{"formula": "BeMg3N2O", "sg": "P4/mmm", "xc": "TM", "enthalpy of formation [eV per atom]": -1.38}